Fr2SnI4 (I4/mmm) / PET-MAD-S 1.6+D3(BJ) (machine-learned potential) / Hill-averaged shear modulus GH: 5.35 GPa / Young's modulus E in the Hill approximation: 14.18 GPa / stiffness matrix element C11: 32.99 GPa / stiffness matrix element C12: 3.77 GPa / stiffness matrix element C13: 5.74 GPa / stiffness matrix element C33: 26.07 GPa
TiZrHf2O8 (C2/m), neutral Hf-site vacancy, 36-atom supercell / hybrid DFT (HSE06) / calculated largest gap near EF: 1.996 eV / calculated E_LUMO − E_HOMO: 0.694 eV / net μ_spin per cell: 4 Bohr magnetons / max. atomic spin moment ms: 0.602 Bohr magnetons
AlIr2ZrCa (I-4m2) / r2SCAN+SOC / electronic DOS in a window of about ±0.2 eV centered on the Fermi energy: 0.499 states/eV per atom
HfTa3WC5 (I4mm), (110) surface, 8.9 Å film / PET-OMat-S (machine-learned potential) / surface formation energy: 1.04 J/m2
WCl3Br (C2/m), Se dopant on a Br site, 1-in-6 replacement / r2SCAN+D3(BJ) (remark: doubtful) / net μ_spin per cell: 1 Bohr magnetons
BaAgF6 (C2/m), (010) surface, 7.7 Å film / hybrid DFT (HSE06) / electronic DOS in a window of about ±0.2 eV centered on the Fermi energy: 0.270 states/eV per atom
V16ON (Cmmm) / DFT-PBEsol / electronic DOS in a window of about ±0.4 eV centered on the Fermi energy: 0.967 states/eV per atom / Hill-averaged shear modulus GH: 72.15 GPa / Young's modulus E in the Hill approximation: 194.9 GPa / frequency of the highest optical mode at Γ in the computed cell: 750.8 cm^-1 / energy of mixing ΔE_mix (reference states: V8O and V8N, both in space group P42/mnm): -0.344 meV atom⁻¹ / Poisson's ratio (Voigt–Reuss–Hill average): 0.351
CoFe2 (P-6m2), (11-20) surface plane, film thickness 7.3 Å / DFT-PBEsol (remark: doubtful: the cells may differ in a second way, such as a distortion that only some of them made, so their differences needn't come from the stated change) / electronic DOS in a window of about ±0.2 eV centered on the Fermi energy: 1.410 states/eV per atom / degree of spin polarisation around EF: -23.35 % / max. atomic spin moment ms: 2.878 Bohr magnetons
Ga2IrCr (Fm-3m), Co dopant on an Ir site, 1-in-8 replacement / DFT (r2SCAN) / substitution energy: 0.98 eV
BaMnCO3F2 (P63/m), Cl substituting for O, 1 in 18 / BLYP / net μ_spin per cell: 29 Bohr magnetons / max. atomic spin moment ms: 4.570 Bohr magnetons
HfVO4 (P21/c), (001) surface, 14.6 Å film / vdW-DF / max. atomic spin moment ms: 1.626 Bohr magnetons
AlIn3P2Sb2 (Amm2) / r2SCANh / calculated largest gap near EF: 0.825 eV / calculated E_LUMO − E_HOMO: 0.825 eV